Calculated properties

MoMnFeAl (F-43m), Cd substituting for Mn, 1 in 8 / WC / electronic DOS in a window of about ±0.4 eV centered on the Fermi energy 0.594 states/eV per atom
NbPtAu (Cmcm) / PBEsol / average volume per atom 16.1 A^3/atom